Computed values

Fm-3m SrF2(111) on P63/mmc Ru(0001) by r2SCAN+rVV10 (remark: an idealized interface; this method failed its lab check) => ion-clamped inverse interfacial capacitance C$_{i}$⁻¹ -0.1 m²/F, EOT adder in the frozen-ion approximation 0.0 Å
tetragonal Mo$_{2}$N(001) with a cubic ZrO$_{2}$(111) (distorted by relaxation) overlayer by r2SCAN+rVV10 (remark: an idealized interface; this method failed its lab check) => ion-clamped inverse interfacial capacitance C$_{i}$⁻¹ -1.2 m²/F, EOT adder in the frozen-ion approximation -0.4 Å
cubic Fe(110) with a hexagonal BN(0001) overlayer by r2SCAN+rVV10 (remark: an idealized interface; this method failed its lab check) => ion-clamped inverse interfacial capacitance C$_{i}$⁻¹ -4.0 m²/F, EOT adder in the frozen-ion approximation -1.4 Å
P41212 SiO2(101) on P-6m2 WN(0001) by r2SCAN+rVV10 (remark: an idealized interface; this method failed its lab check) => ion-clamped inverse interfacial capacitance C$_{i}$⁻¹ -1.5 m²/F, EOT adder in the frozen-ion approximation -0.5 Å
body-centered cubic Mo(110) with a trigonal Mg(OH)$_{2}$(0001) overlayer by r2SCAN+rVV10 (remark: an idealized interface; this method failed its lab check) => ion-clamped inverse interfacial capacitance C$_{i}$⁻¹ -0.5 m²/F, EOT adder in the frozen-ion approximation -0.2 Å
Si(111) with an a-SiO$_{2}$ overlayer, slab 2 of 3 by r2SCAN+rVV10 (remark: an idealized interface; not checked against measurements) => ion-clamped inverse interfacial capacitance C$_{i}$⁻¹ 4.6 m²/F, EOT adder in the frozen-ion approximation 1.6 Å
cubic ZrN(100) with a SiO$_{2}$(001) [I$\bar{4}$2d] (distorted by relaxation) overlayer by r2SCAN+rVV10 (remark: an idealized interface; this method failed its lab check) => ion-clamped inverse interfacial capacitance C$_{i}$⁻¹ 3.9 m²/F, EOT adder in the frozen-ion approximation 1.4 Å
epitaxial BaTiO3 on Si(001), with 4 added O atoms by r2SCAN+rVV10 (remark: an idealized interface; not checked against measurements) => ion-clamped inverse interfacial capacitance C$_{i}$⁻¹ 10.9 m²/F, EOT adder in the frozen-ion approximation 3.8 Å
hexagonal Ru(10$\bar{1}$1) with a monoclinic Y$_{2}$SiO$_{5}$(11$\bar{1}$) overlayer by r2SCAN+rVV10 (remark: an idealized interface; this method failed its lab check) => ion-clamped inverse interfacial capacitance C$_{i}$⁻¹ 0.1 m²/F, EOT adder in the frozen-ion approximation 0.0 Å
hexagonal WC(10$\bar{1}$0) with a tetragonal MgF$_{2}$(100) overlayer by r2SCAN+rVV10 (remark: an idealized interface; this method failed its lab check) => ion-clamped inverse interfacial capacitance C$_{i}$⁻¹ 2.9 m²/F, EOT adder in the frozen-ion approximation 1.0 Å
monolayer InSe with a tetragonal LaOCl(001) overlayer by r2SCAN+rVV10 (remark: an idealized interface; this method failed its lab check) => ion-clamped inverse interfacial capacitance C$_{i}$⁻¹ 13.1 m²/F, EOT adder in the frozen-ion approximation 4.5 Å
P4/nmm LaOF(001) on Pm-3m RuAl(100) by r2SCAN+rVV10 (remark: carriers leaked into the film; an idealized interface; this method failed its lab check) => ion-clamped inverse interfacial capacitance C$_{i}$⁻¹ -3.1 m²/F, EOT adder in the frozen-ion approximation -1.1 Å
P3121 GeO2(10-10) on Im-3m W(110) by r2SCAN+rVV10 (remark: an idealized interface; this method failed its lab check) => ion-clamped inverse interfacial capacitance C$_{i}$⁻¹ -2.9 m²/F, EOT adder in the frozen-ion approximation -1.0 Å
cubic TiC(100) with a TiO$_{2}$(100) [P4$_{2}$/mnm] (distorted by relaxation) overlayer by r2SCAN+rVV10 (remark: carriers leaked into the film; an idealized interface; this method failed its lab check) => ion-clamped inverse interfacial capacitance C$_{i}$⁻¹ 1.1 m²/F, EOT adder in the frozen-ion approximation 0.4 Å
body-centered cubic W(110) with a trigonal SiO$_{2}$(10$\bar{1}$0) overlayer by r2SCAN+rVV10 (remark: an idealized interface; this method failed its lab check) => ion-clamped inverse interfacial capacitance C$_{i}$⁻¹ -2.6 m²/F, EOT adder in the frozen-ion approximation -0.9 Å
P42/nmc HfO2(100), distorted by relaxation, on Fm-3m Ag(110) by r2SCAN+rVV10 (remark: an idealized interface; this method failed its lab check) => ion-clamped inverse interfacial capacitance C$_{i}$⁻¹ 2.7 m²/F, EOT adder in the frozen-ion approximation 0.9 Å